Calculations on P migration by the interstitial mechanism in TaN (P-62m) (at rest P takes a site of N and pushes that atom out, in the fastest direction, along [001], under 1 bar of P2, as if the solution stayed dilute and no compound formed) with RPBE + harmonic transition-state theory on rescaled r2SCAN geometries and vibrations (remark: not checked against measurements; the small cell strains the interstitial, raising its energy; the small cell strains the saddle, raising its energy; one saddle of the network is mostly a move of host atoms, with an assumed prefactor; a lower path may have been missed) yield a log10 permeability in atoms/(m·s) at 100 °C of -94.4, a log10 permeability in atoms/(m·s) at 400 °C of -44.9 and a log10 permeability in atoms/(m·s) at 800 °C of -21.9.

Calculations on B interstitial migration in Ta₂AlC (P6₃/mmc) (B on the C site with that C atom displaced, fastest direction, in the (001) plane, 1 bar each of B₂H₆ and H₂, dilute limit, no compound formation) with r2SCAN + harmonic transition-state theory (remark: not checked against measurements; the lowest interstitial has a host atom off its site, which may take a high barrier to reach; in the undisturbed crystal it would dissolve less, bind to vacancies more strongly and perhaps move faster; reaching this path from the most stable site may cost more; beyond the dilute limit, so only a formal value) yield a log10 permeability in atoms/(m·s) at 400 °C of 10.5 and a log10 permeability in atoms/(m·s) at 800 °C of 16.9.